Simulation summary

Within r2SCAN+rVV10, W₂InRbO₈ (P2/c) is found to have a density of 6.98 g/cm³, an energy above competing phases of 19 meV/atom and a cohesive energy of 5.88 eV/atom.